First-principles data

We ran MS2 on ZnCd3Te2Se2 (Cmm2, orthorhombic) (remark: doubtful: it includes the strain energy of another functional's geometry) and found that its E_f is -0.47 eV per atom.
When CaCu5-type Co5La (P6/mmm, hexagonal) is calculated with MACE-MPA-0 (machine-learned potential), the E_f is -0.01 eV per atom.
When Al2Ga3PSb4 (Cm, monoclinic) is calculated with PBE, the E_f is -0.19 eV per atom.
When Ca2SbBr (P-6m2, hexagonal) is calculated with AM05, the E_f is -1.32 eV per atom.
We ran AM05 on NbHf4N5 (R-3m, rhombohedral) (remark: doubtful: it includes the strain energy of another functional's geometry) and found that its E_f is -1.73 eV per atom.
When Sc2Ba3S6 (I4/mmm, tetragonal) is calculated with PBE (remark: doubtful: it includes the strain energy of another functional's geometry), the E_f is -2.05 eV per atom.
When fluorite-type cobalt disilicide (Fm-3m, cubic) is calculated with PBE (remark: doubtful: it includes the strain energy of another functional's geometry), the E_f is -0.45 eV per atom. Measurements on it find a formation enthalpy of -24.6 kcal/mol (298 K).
When GaAl5In2O12 (P1, triclinic) is calculated with PBE, the E_f is -2.46 eV per atom.